First-principles data

the reaction CH3C(O)O* + O* → CH2C(O)O* + OH* on Ru(10-15) / rev-vdW-DF2 (remark: not checked against measurements) / reaction energy for separately adsorbed reactants and products: 0.55 eV
reaction Rh(acac)* + O* → Rh* + CH3C(O)2CHC(CH3)O* on Rh(111), acac: acetylacetonate / optB88-vdW//rev-vdW-DF2 (remark: this method puts whole depositions too far uphill) / reaction energy for separately adsorbed reactants and products: 1.10 eV
cyclo[C(CHCH3)CHCHCHCHCH]_ads → cyclo[C(CHCH2)CHCHCHCHCH]_ads + H_ads at the molybdenum (111) surface / RPBE//rev-vdW-DF2 (remark: not checked against measurements) / reaction energy for separately adsorbed reactants and products: -0.13 eV
amorphous SiCN:H with a hydrogen content of 39 at.% (simulation cell Si36N22C28H54), reaction Si-C + H2S → Si-SH + H-C of one molecule with one Si-C bond, lowest located in a site search for this bond type / rev-vdW-DF2 on r²SCAN+rVV10 geometries (remark: the same calculation in r2SCAN+rVV10 missed its lab check on reaction energies; the glass is a bond-switching model) / ΔE_r with respect to the isolated gas molecule and the empty glass host (exothermic if < 0): -1.59 eV
bare W(110), reaction C2H3O2* → CH3* + CO2 at a full inhibitor layer of acetic acid (bound by AcOH → C2H3O2* + ½ H2; 7.4 per nm²), 1.48 nm² cell / optB88-vdW//r²SCAN+rVV10 (remark: r2SCAN+rVV10 missed its lab check on layers' densities and losses) / reaction energy with products adsorbed: 3.05 eV / reaction energy after desorption of the gaseous product: 2.83 eV / desorption energy of the gaseous by-product: -0.22 eV
OH- and NH-terminated β-Si3N4(0001) (6.0 OH/nm², 6.0 NH/nm²), reaction N-H* + Hf(NMe2)4 → N-Hf(NMe2)3* + HNMe2 (Hf(NMe2)4 = tetrakis(dimethylamido)hafnium) at a full inhibitor layer of (dimethylamino)trimethylsilane (bound by SiMe3(NMe2) + H* → SiC3H9* + C2H7N; 2.0 per nm²), less one molecule per cell,, cell footprint 1.50 nm² / r²SCAN+rVV10 (remark: not checked against measurements; other bonds change too; the slab has a lower form) / overall energy change of reaction from isolated reactants to isolated products: -0.60 eV
OSiO* → SiO* + O* step on the Si-terminated PtSi(011) slab (axes b < a < c) / optB88-vdW//rev-vdW-DF2 (remark: not checked against measurements; the surface itself rearranges) / reaction energy for separately adsorbed reactants and products: 1.39 eV
step AlH(CH3)2Cl* + Cu* → AlH(CH3)Cl* + Cu(CH3)* on the Al-terminated (001) facet of the θ phase of CuAl2 / optB88-vdW//rev-vdW-DF2 (remark: this method puts whole depositions too far uphill; an adsorbate has partly split; the surface itself rearranges) / reaction energy for separately adsorbed reactants and products: 0.11 eV
bare TiN(100), reaction [C4H9S]* + Zr(NMe2)4 → NMe2* + [C4H9S]Zr(NMe2)3 (Zr(NMe2)4 = tetrakis(dimethylamido)zirconium) at a full inhibitor layer of butanethiol (bound by BuSH → C4H9S* + ½ H2; 5.6 per nm²), less one molecule per cell,, 1.78 nm² cell / rev-vdW-DF2//r²SCAN+rVV10 (remark: not checked against measurements; other bonds change too; the reference layer relaxed to a lower form) / energy of the adsorbed products relative to the separated reactants: 1.71 eV / overall energy change of reaction from isolated reactants to isolated products: 1.31 eV
otherwise hydrogen-terminated 4H-SiC(0001) surface with steps one bilayer high, reaction N2(g) → N2* (addition to dangling bonds; one N atom bonds to each site) at an atom of a step's edge and the lower terrace's nearest (bare C and bare Si), cell cross-section 2.62 nm² parallel to the surface / r²SCAN+rVV10 (remark: not checked against measurements) / ΔE_rxn from the separated reactants to the product: -0.44 eV
amorphous Ta2O5 surface bearing 4.7 OH groups per nm², reaction C4H12NSi* + H2 → C4H13NSi + H* at a full inhibitor layer of bis(dimethylamino)dimethylsilane (bound by SiMe2(NMe2)2 + H* → SiC4H12N* + C2H7N; 3.1 per nm²), cell footprint 1.27 nm² / HSE06-D3(BJ)//r²SCAN+rVV10 (remark: r2SCAN+rVV10 missed its lab check on layers' densities and losses; one patch of a glass that a learned potential made; the slab has a lower form) / overall energy change of reaction from isolated reactants to isolated products: 1.55 eV
model Ru native oxide: disordered RuO2 overlayer on Ru(0001), 3.8 OH per nm², reaction OH* + BuSH → SBu* + H2O (BuSH = butanethiol), cell footprint 1.57 nm² / optB88-vdW//r²SCAN+rVV10 (remark: not checked against measurements; its electronic state is in doubt; one patch of a glass that a learned potential made) / energy of the adsorbed products relative to the separated reactants: -1.95 eV
reaction NH3* + I* → NH2* + HI* on Al-terminated Al3Ti(110) / rev-vdW-DF2 (remark: not checked against measurements) / reaction energy for separately adsorbed reactants and products: 1.05 eV
Mo(NH)(CO)* → Mo(CO)* + NH* on the Mo/N-terminated β-Mo2N(001) surface / optB88-vdW//rev-vdW-DF2 (remark: this method puts whole depositions too far uphill) / reaction energy for separately adsorbed reactants and products: 0.42 eV
m-HfO2(001) surface hydroxylated with 7.6 bridge-bonded OH per nm², reaction O-H* + (O)2Hf(NMe2)2* → (O)3Hf(NMe2)* + HNMe2 (later ligand exchange; following O-H* + Hf(NMe2)4 → O-Hf(NMe2)3* + HNMe2 and then O-H* + O-Hf(NMe2)3* → (O)2Hf(NMe2)2* + HNMe2; the grafted Hf is bonded to three O of the surface), cell cross-section 1.06 nm² parallel to the surface / r²SCAN+rVV10 (remark: not checked against measurements; may be largely strain) / overall reaction energy, products separated: 0.85 eV / ΔE(ads. products), pre-desorption reaction energy: -0.36 eV / desorption energy of the gaseous product: 1.21 eV
CH2CH* decomposition to CH2* + CH* on an Al-terminated γ-TiAl(110) slab / rev-vdW-DF2 (remark: not checked against measurements) / reaction energy for separately adsorbed reactants and products: -0.70 eV